First-principles data

Task: estimate the ωB97M-V//ωB97X-D3(BJ) result for the gas-phase dissociation AlMe3(OMe2)⁺ → AlMe2(OMe2) + CH3⁺ (remark: not checked against measurements).
Answer: dissociation energy D_0 5.72 eV

Q: What does ωB97M-V//ωB97X-D3(BJ) give for the reaction SiH2(CF3)⁺(g, rearranged) → SiH(CF3)(g) + H⁺(g) (remark: not checked against measurements)?
A: The dissociation energy D_0 is 9.56 eV.

Task: estimate the ωB97M-V//ωB97X-D3(BJ) result for F loss from SiF3(OSiH3)⁺ to give SiF2(OSiH3)⁺ in the gas phase (remark: not checked against measurements).
Answer: dissociation energy D_0 3.61 eV

Task: estimate the ωB97M-V//ωB97X-D3(BJ) result for the unimolecular decomposition C2F3Cl⁻ → CF2 + CFCl⁻ in vacuum (parent molecule: chlorotrifluoroethylene) (remark: not checked against measurements).
Answer: dissociation energy D_0 2.64 eV

Q: What does ωB97M-V//ωB97X-D3(BJ) give for the gas-phase dissociation Li(dmae)⁺ → Li + dmae⁺ (rearranged) (dmae: 2-dimethylaminoethoxo) (remark: not checked against measurements)?
A: The dissociation energy D_0 is 1.83 eV.

Task: estimate the ωB97M-V//ωB97X-D3(BJ) result for CFBrI⁻ formation by gas-phase elimination of atomic Cl from CFClBrI⁻ (remark: not checked against measurements).
Answer: dissociation energy D_0 2.41 eV

Q: What does ωB97M-V//ωB97X-D3(BJ) give for the gas-phase dissociation 1-C4F8⁻ → CF3CFCFCF2 + F⁻ (parent molecule: octafluoro-1-butene) (remark: not checked against measurements)?
A: The dissociation energy D_0 is 1.58 eV.

Task: estimate the ωB97M-V//ωB97X-D3(BJ) result for the gas-phase dissociation GeMe(OMe)3⁺ → GeMe(OMe)2⁺ + OCH3 (remark: not checked against measurements).
Answer: dissociation energy D_0 1.27 eV